DFT results

With rigid-ion Morse (force field), we obtain for Ba2ZrSnO6 in P4/mmm (under uniaxial strain of -1% in the [001] direction) an E_strained − E_unstrained of 1.298 meV/atom and a uniaxial stress (tension positive) of -2.917 GPa. Calculations on CuAu-ordered Ga2PAs in P-4m2 (-1% biaxial strain in the (100) plane) with DFT (PBE) yield an E_strained − E_unstrained of 2.282 meV/atom and an avg. in-plane stress (+ = tension) of -1.595 GPa. With PET-OMat-S (machine-learned potential), we obtain for SiSn in F-43m (under uniaxial strain of +2% in the [111] direction, other dimensions fixed) an E_strained − E_unstrained of 3.652 meV/atom and a uniaxial stress (tension positive) of 2.076 GPa. Calculations on In3GaTe4 in I422 (under uniaxial strain of -1.6% in the [001] direction) with MACE-MPA-0 (machine-learned potential) yield an E_strained − E_unstrained of 1.221 meV/atom and a uniaxial stress (tension positive) of -0.756 GPa. With PET-MAD-S 1.6 (machine-learned potential), we obtain for Ta2NbN3 in P-6 ((10-10)-plane biaxial strain: +2%) an E_strained − E_unstrained of 13.85 meV/atom and an avg. in-plane stress (+ = tension) of 9.686 GPa. With rigid-ion Morse (force field), we obtain for BST50 in P4/mmm (under uniaxial strain of -0.5% in the [001] direction) an E_strained − E_unstrained of 0.153 meV/atom and a uniaxial stress (tension positive) of -0.768 GPa. With MACE-MPA-0 (machine-learned potential), we obtain for Mo6PtAl in Pm-3 (+2.25% uniaxial strain along [111], other dimensions held) an E_strained − E_unstrained of 8.290 meV/atom and a uniaxial stress (tension positive) of 7.320 GPa. Calculations on Ge3Si3N8 in Pm (under uniaxial strain of +1.5% in the [100] direction) with PET-OMAD-S+D3(BJ) (machine-learned potential) yield an E_strained − E_unstrained of 1.882 meV/atom and a uniaxial stress (tension positive) of 3.628 GPa. Calculations on magnesium germanium nitride in R3m ((0001)-plane biaxial strain: +0.75%) with DFT (r2SCAN) yield an E_strained − E_unstrained of 1.271 meV/atom and an avg. in-plane stress (+ = tension) of 2.524 GPa. Calculations on zirconium tetrachloride in P2/c ((010)-plane biaxial strain: -0.75%) with PET-OMat-S+D3(BJ) (machine-learned potential) yield an E_strained − E_unstrained of 0.243 meV/atom and an avg. in-plane stress (+ = tension) of -0.197 GPa. With PET-MAD-S 1.6+D3(BJ) (machine-learned potential), we obtain for Janus SnSSe ((0001)-plane biaxial strain: -0.75%) an E_strained − E_unstrained of 1.286 meV/atom and an avg. in-plane stress (+ = tension) of -1.139 GPa. With PET-MAD-S 1.6 (machine-learned potential), we obtain for YSc5N6 in Pmmm (+1.6% biaxial strain in the (001) plane) an E_strained − E_unstrained of 7.966 meV/atom and an avg. in-plane stress (+ = tension) of 6.537 GPa.